{"compound": "MgO (magnesium oxide)", "space_group": "Fm3̄m", "system": "substitutional boron impurity at the magnesium site (B_{Mg}), charge state +1, off-center B, free-carrier scattering neglected", "method": "HSE06 (partly with r2SCAN force constants) + T-matrix and Boltzmann transport", "remark": "the same calculation in r2SCAN missed its lab check on dopants that give free carriers; the defect's scattering is probably a little low", "lattice thermal conductivity at 300 K for a defect concentration of 1 × 10¹⁷ cm⁻³ [W/m·K]": 54.8, "lattice thermal conductivity (LTC) with 1 × 10^18 defects/cm^3 at T = 300 K [W/m·K]": 54.6, "κ_lat(300 K) at a defect concentration of 1×10¹⁹ cm⁻³ [W/m·K]": 52.7, "κ_latt(300 K) at a defect concentration of 1×10²⁰ cm⁻³ [W/m·K]": 41.1, "phononic thermal conductivity at 300 K with 1 × 10²¹ defects per cubic centimetre [W/m·K]": 21.4}
{"compound": "ligand-exchange pathway from ZnCl₂ + Al(C₂H₅)₃ to Zn(C₂H₅)Cl + Al(C₂H₅)₂Cl in the gas phase", "method": "collision theory for hard spheres 5 Å across", "remark": "not checked against measurements; no saddle was found, and the real rate may be far lower", "common logarithm of an upper bound on the second-order rate coefficient in cm³ molecule⁻¹ s⁻¹ at 100 °C in the infinite-pressure limit": -9.6, "common logarithm of an upper bound on the second-order rate coefficient in cm³ molecule⁻¹ s⁻¹ at 200 °C in the infinite-pressure limit": -9.5, "common logarithm of an upper bound on the second-order rate coefficient in cm³ molecule⁻¹ s⁻¹ at 300 °C in the infinite-pressure limit": -9.5, "common logarithm of an upper bound on the second-order rate coefficient in cm³ molecule⁻¹ s⁻¹ at 400 °C in the infinite-pressure limit": -9.4}
{"compound": "gaseous RhF5I", "method": "PBE0-D3(BJ)//ωB97X-D3(BJ)", "remark": "spin-contaminated; a ground state's spin is unsure", "energy of the quartet relative to the doublet [kJ/mol]": -1.1}
{"compound": "Al(C₂H₅)(CH₃O)* dissociation to Al(C₂H₅)* + CH₃O* on Al₃Ta(110)-Al", "method": "optB88-vdW//rev-vdW-DF2", "remark": "this method puts whole depositions too far uphill", "reaction energy for separately adsorbed reactants and products [eV]": 0.64}
{"compound": "La/W co-doped tetragonal HfO₂ (P42/nmc) with 12.5% La and 6.25% W on the cation sites", "system": "relaxed lattice parameters and positions (zero stress), one Hf₂₆La₄W₂O₆₄ SQS, no configurational averaging", "method": "r2SCAN", "remark": "not checked against measurements; the tetragonal cell is distorted, and is tetragonal only on average", "shortest pseudocubic lattice parameter [Å]": 5.136, "intermediate pseudocubic lattice parameter [Å]": 5.150, "longest pseudocubic lattice parameter [Å]": 5.341}
{"compound": "polar orthorhombic ZrO₂ (space group Pca2₁)", "system": "(111) film at +2% in-plane biaxial strain, single-domain switching, cross-plane oxygen motion through Pbcm", "method": "LDA", "remark": "the same calculation in r2SCAN+rVV10 missed its lab check; real films switch at far lower fields", "E_c (intrinsic, max. path slope, forward) [MV/cm]": 15.6, "ideal coercive field from the steepest point of the switching energy profile, backward [MV/cm]": 15.6}
{"compound": "CH₂NC(CH₃)NC* + O* → CHNC(CH₃)NC* + OH* on Co(0001)", "method": "rev-vdW-DF2", "C–H distance in the transition state, breaking bond [Å]": 1.46, "H–O distance in the transition state, forming bond [Å]": 1.25, "transition-state imaginary-mode wavenumber with immobile slab atoms, sign dropped [cm⁻¹]": 1499, "net Bader charge of the adsorbate at the transition state [e]": -1.73, "change in forward activation energy on including zero-point energy [eV]": -0.13}
{"compound": "Si(100)-(2×1), with one H on each dimer atom", "system": "reaction Si-H* + Mo(cht)(CO)3 → Si-Mo(CO)3(cht·H)* (Mo(cht)(CO)3 = tricarbonyl(cycloheptatriene)molybdenum), 1.18 nm² cell, gas at 10 Pa", "method": "transition-state theory on optB88-vdW//r2SCAN+rVV10", "remark": "r2SCAN+rVV10 missed its lab check on sticking probabilities", "Arrhenius activation energy referenced to the adsorbed state at 250 °C [eV]": 1.06, "decadic logarithm of the rate coefficient in s⁻¹ for reaction out of the adsorbed state at 250 °C": 2.6, "log10 k_r (reverse reaction, k_r in s⁻¹) at 250 °C": 7.4, "log10 of the one-way (forward) rate per site in s⁻¹ at 250 °C, with no reverse reaction": -5.2}
{"compound": "tantalum cluster (n = 4) on a bare GaN(101̄0) substrate", "system": "unreacted adsorbed state", "method": "rev-vdW-DF2", "remark": "the same calculation in r2SCAN+rVV10 missed its lab check; rests on an intact structure that is metastable against reacting with the surface; the flat form isn't level", "energy of the heaped or upright form less the flat-lying form [eV]": 1.82}
{"compound": "amorphous InGaZnO4", "system": "O atom (bonded to 1 In and 3 Zn; to 1 In and 2 Zn without the defect; 2.38 Å from the defect) at an O vacancy holding two H (charge 0; as two H on metals; the missing O was bonded to 1 In, 1 Ga and 1 Zn; nearest metals Ga at 1.8 Å, Zn at 2.2 Å, In at 2.3 Å, Zn at 2.8 Å and Ga at 3.6 Å)", "method": "r2SCAN", "remark": "such values missed their lab check; a learned potential made the glass; includes a lasting rearrangement of the glass", "NQCC C_Q for ¹⁷O [MHz]": -3.48, "asymmetry η_Q of the quadrupole coupling tensor": 0.66}
{"compound": "single Ni atom on freestanding monolayer 1H-MoSe₂ with an O_Se substitutional defect in the upper face", "system": "adsorbed from above, 81-atom sheet supercell", "method": "r2SCAN+rVV10", "E_HOMO vs. vacuum level on the side with the atom [eV]": -5.07, "lowest unoccupied eigenvalue aligned to the electrostatic vacuum potential on the atom's side [eV]": -3.96}
{"compound": "gas-phase reaction MoCl4 + H2 → MoHCl3 + HCl", "method": "transition-state theory on PBE0-D3(BJ)", "remark": "not checked against measurements; oxidative addition wasn't searched", "decadic logarithm of the rate per molecule (s⁻¹) at T = 200 °C with 100 Pa of the co-reactant": -8.2, "decadic logarithm of the rate per molecule (s⁻¹) at T = 300 °C with 100 Pa of the co-reactant": -5.9, "decadic logarithm of the rate per molecule (s⁻¹) at T = 400 °C with 100 Pa of the co-reactant": -4.3}
{"compound": "gas-phase ion-pair formation e⁻ + TiMeF → TiMe⁺ + F⁻ + e⁻", "method": "CCSD(T)//ωB97X-D3(BJ)", "remark": "not checked against measurements", "reaction threshold energy from thermochemistry at 0 K [eV]": 9.59}
{"compound": "dissociative electron attachment to gas-phase GaCl(OH)₂ forming OH⁻ and GaCl(OH)", "method": "r2SCAN-D4//ωB97X-D3(BJ)", "remark": "not checked against measurements", "reaction threshold energy from thermochemistry at 0 K [eV]": 2.50}
{"compound": "aqueous [Mn(OH)₃(H₂O)]⁻ ion", "system": "distorted tetrahedral, sextet", "method": "B3LYP-D4/C-PCM with no outer waters", "Mn–O_OH distance [Å]": 2.019, "Mn–OH2 bond length [Å]": 2.287}
{"compound": "2×1 H/Si(001) surface with one Sn atom dimerized with the first atom", "system": "reaction H* + H* → H2(g) (recombinative desorption) at neighbouring atoms of two dimers in one row (Si-H and Si-H), 2.36 nm² surface cell", "method": "transition-state theory on HSE06-D3(BJ)//r2SCAN+rVV10", "remark": "r2SCAN+rVV10 missed its lab check on barriers", "log10[k(400 °C)/s⁻¹]": -3.0, "log10[k(600 °C)/s⁻¹]": 0.9, "log10[k(800 °C)/s⁻¹]": 3.4, "log10[k(1000 °C)/s⁻¹]": 5.1}
{"compound": "Al + Cd system (two neutral atoms in free space)", "system": "lowest state found, E(AB) − E(A) − E(B)", "method": "scalar-relativistic Hartree-Fock", "remark": "not checked against measurements", "interatomic potential energy U(r) at r = 1.1 Å [eV]": 68.10, "interatomic potential energy U(r) at r = 1.2 Å [eV]": 44.57, "interatomic potential energy U(r) at r = 1.3 Å [eV]": 30.01, "interatomic potential energy U(r) at r = 1.4 Å [eV]": 20.72, "interatomic potential energy U(r) at r = 1.5 Å [eV]": 14.61, "interatomic potential energy U(r) at r = 1.6 Å [eV]": 10.47}
{"compound": "the Si vacancy on Ni/Si-terminated MnP-type NiSi(010)", "system": "ideal cut", "method": "r2SCAN", "remark": "not checked against measurements; its lowest form is 2 × Si vacancy plus Si on Ni's site plus Ni adatom; a lower form of the defect may exist; this ideal face wouldn't be stable in equilibrium", "effective formation energy E_f,eff at T = 300 °C, referenced to the stoichiometric bulk [eV]": 0.69}
{"compound": "Si₄₄N₆₂H₂₆ model of a-SiN:H with 20% hydrogen content", "system": "reaction Si-N + NH3 → Si-NH2 + H-N of one molecule with one Si-N bond, at one 1.79 Å bond picked for a low transition state and for a low product, with the attacked Si bonded to 1 H and 3 N, and the leaving N to 1 H and 2 Si at angles of 109° and 136° to the bond", "method": "r2SCAN+rVV10", "remark": "barely checked against measurements; the glass is a bond-switching model; probably about 0.2 eV too low, to judge by coupled cluster on molecules", "energy barrier relative to the most stable pre-reaction complex at the bond [eV]": 0.67}
{"compound": "strontium- and zirconium-codoped wurtzite AlN, with 4.17% and 4.17% of cation sites occupied, respectively", "system": "relaxed lattice parameters and positions (zero stress), one Al₄₄Sr₂Zr₂N₄₈ SQS, no configurational averaging", "method": "r2SCAN+rVV10", "average Z*_Born(Al) for directions perpendicular to c [e]": 2.56, "Z*_33(Al), mean, with axis 3 along c [e]": 2.72, "average Z*_Born(Sr) for directions perpendicular to c [e]": 2.33, "Z*_33(Sr), mean, with axis 3 along c [e]": 2.30, "average Z*_Born(Zr) for directions perpendicular to c [e]": 3.79, "Z*_33(Zr), mean, with axis 3 along c [e]": 4.23}
{"compound": "CH₃C(CH₂)O* → CH₃CCH₂* + O* on Mo(110)", "method": "RPBE//rev-vdW-DF2", "remark": "not checked against measurements", "reaction energy for separately adsorbed reactants and products [eV]": -1.41}
{"compound": "4H-SiC/SiO₂ heterostructure formed on the polar faces", "system": "O atom (bonded to 2 Si at 1.60 to 1.64 Å with an angle of 143°; 3.0 Å from the defect's centre; 1.7 Å into the amorphous SiO2 from the interface at the C face (000-1) of 4H-SiC) at interstitial H (charge +1; at the interface at the C face (000-1) of 4H-SiC) in a stack", "method": "r2SCAN ΔSCF on HSE06 geometries", "remark": "atoms' shifts narrowly missed their lab check; one small model of the interface", "defect-induced shift in the O 1s binding energy of the same atom [eV]": 0.83}
{"compound": "wurtzite ZnO", "space_group": "P63mc", "system": "Cu on Zn's site next to a vacancy of O, in its lowest form at each charge", "method": "HSEsol", "remark": "not checked against measurements", "charge-state +2 relaxation volume, Fermi level pinned to the valence band edge [Å3]": 12.9, "relaxation volume for q = +2, E_F at the CBM [Å3]": 17.6, "biaxial strain coefficient of the formation energy ((001) plane, tensile strain positive) in charge state +2, Fermi energy at the valence-band maximum [meV/%]": -213, "dE_f/dε for uniaxial stress ∥ [100] (ε > 0 in tension, q = +2, E_F = E_VBM, min. over orientations) [meV/%]": -72, "max ∂E_form/∂ε for [100] uniaxial stress, tension positive, maximum taken over orientations, charge state q = +2, ε_F = VBM [meV/%]": -52}
{"compound": "SiClF* ⟶ SiCl* + F* at the Si-terminated (011) facet of RhSi (MnP structure type, lattice constants b < a < c)", "method": "r2SCAN+rVV10//rev-vdW-DF2", "remark": "not checked against measurements", "reaction energy for separately adsorbed reactants and products [eV]": 0.08}
{"compound": "near-interfacial oxygen vacancy in the Al₂O₃/GaN(0001) system", "system": "4.7 Å inside the a-Al₂O₃ layer, measured from interface 2 with the N-face (0001̄) of GaN, site bonded to 3 Al atoms", "method": "TASK", "remark": "one site in one model; shallow levels aren't counted; includes a wider rearrangement of the stack; a lower structure may be missing", "stable charge state at the VBM of GaN [e]": 2, "q(E_F = E_CBM), GaN [e]": 0.00}
{"compound": "amorphous InGaO_x (In/Ga = 1/1)", "system": "In atom (bonded to 6 O at 2.06 to 2.36 Å), quenched, defect-free, sample ID 1", "method": "r2SCAN with semicore states", "remark": "such values missed their lab check, which had only other elements; a learned potential made the glass", "¹¹⁵In nuclear quadrupole coupling constant (C_Q) [MHz]": -258}
{"compound": "δ-ZnCl2(100)", "system": "reaction Zn(N2H4)* + N2H4(g) → Zn(N2H4)2* at a top Zn atom (originally bonded to 4 Cl), 1.82 nm² cell", "method": "RPBE//r2SCAN+rVV10", "remark": "not checked against measurements", "ΔE of ligand uptake [eV]": -0.51}
{"compound": "gas-phase dissociative ionization e⁻ + ScCl2(NHMe) → ScCl2⁺ + NHMe + 2 e⁻", "method": "ωB97M-V//ωB97X-D3(BJ)", "remark": "not checked against measurements", "reaction threshold energy from thermochemistry at 0 K [eV]": 11.21}
{"compound": "bare TiN(100) vs. a-SiO₂, σ(OH) = 4.1 nm⁻²", "system": "initial uptake of trimethylindium after the inhibitor (dimethylamino)trimethylsilane (100 Pa; a full layer wherever it stays), gas-phase precursor at a pressure of 10 Pa", "method": "transition-state theory on rev-vdW-DF2//r2SCAN+rVV10 (no better than guessing on published processes)", "remark": "this method missed its lab check on sticking probabilities; first steps on ideal surfaces, not a film's selectivity; one patch of a glass that a learned potential made; the limits are for a further step that takes 1 s or no time; the slab has a lower form; this approach missed its lab check on selectivity; uptake on SiO2 may be too high", "lower limit of log10 of the uptake rate on TiN(100) over that on SiO₂ at 150 °C": 8.5, "lower limit of log10 of the uptake rate on TiN(100) over that on SiO₂ at 250 °C": 4.7, "log10(r_TiN(100)/r_SiO₂) upper bound (150 °C)": 17.4, "log10(r_TiN(100)/r_SiO₂) upper bound (250 °C)": 14.5}
{"compound": "amorphous WN with one W atom replaced by Ag", "system": "averaged over the different sites", "method": "PBEsol on r2SCAN geometries", "remark": "not checked against measurements; a learned potential made the glass", "substitutional formation energy referenced to bulk Ag and bulk W [eV]": 2.36}
{"compound": "H₃O⁺-assisted Si–O bond cleavage by HF in the low-k organosilicate cluster model Si(CH₃)(OH)₂-OH in aqueous solution", "system": "explicit solvation by 3 extra waters, 1 molar etchant in preassociated form, associative channel", "method": "ωB97M-V/SMD//B3LYP-D4", "remark": "this method missed its lab check", "ΔG‡(25 °C, largest rise from reactants or any earlier minimum) [kJ/mol]": 65.0, "log10(k_Eyring/s⁻¹) per bond at 25 °C with 1 mol/L pre-associated etchant": 1.4}
{"compound": "reaction TeOF₂(g) + e⁻ → TeOF⁻(g) + F(g)", "method": "CCSD(T)//ωB97X-D3(BJ)", "remark": "not checked against measurements", "reaction threshold energy from thermochemistry at 0 K [eV]": 2.23}